When ordered Sr0.25Ca0.75Sb2 (#8) is calculated with AM05 (remark: doubtful: it includes the strain energy of another functional's geometry), the mixing energy relative to SrSb2 and CaSb2 in the P21/m structure is 7.632 meV per atom.